Calculated properties

Calculations on C on O's site next to C on O's site in α-quartz SiO2 (space group P3221) (charge 0) with r²SCAN (remark: such values missed their lab check) yield an initial-state O 1s binding-energy shift from the perfect crystal (one atom 2.7 Å from the defect's centre) of -0.16 eV, an initial-state O 1s binding-energy shift from the perfect crystal (mean over 2 atoms 2.8 Å from the defect's centre) of 0.04 eV, an initial-state O 1s binding-energy shift from the perfect crystal (one atom 2.9 Å from the defect's centre) of -0.03 eV, an initial-state O 1s binding-energy shift from the perfect crystal (one atom 3.1 Å from the defect's centre, the lower in value of 2 sorts there) of 0.05 eV, an initial-state O 1s binding-energy shift from the perfect crystal (one atom 3.1 Å from the defect's centre, the higher in value of 2 sorts there) of 0.17 eV and an initial-state O 1s binding-energy shift from the perfect crystal (one atom 3.3 Å from the defect's centre) of 0.08 eV.
With r²SCAN, we obtain for a pair made of a Zr-for-Hf substitution and a C-for-O substitution (Zr_Hf–C_O) in monoclinic HfO2 (space group P21/c, monoclinic) (charge -2, on the O site with 4 Hf at 2.14 to 2.25 Å) (remark: such values missed their lab check) an initial-state O 1s binding-energy shift from the perfect crystal (one atom 2.2 Å from the defect's centre) of -0.67 eV, an initial-state O 1s binding-energy shift from the perfect crystal (mean over 2 atoms 2.3 Å from the defect's centre) of -0.50 eV, an initial-state O 1s binding-energy shift from the perfect crystal (one atom 2.6 Å from the defect's centre) of -0.51 eV, an initial-state O 1s binding-energy shift from the perfect crystal (one atom 2.9 Å from the defect's centre) of -0.46 eV, an initial-state O 1s binding-energy shift from the perfect crystal (one atom 3.1 Å from the defect's centre) of -0.56 eV and an initial-state O 1s binding-energy shift from the perfect crystal (one atom 3.2 Å from the defect's centre, the lower in value of 2 sorts there) of -0.57 eV.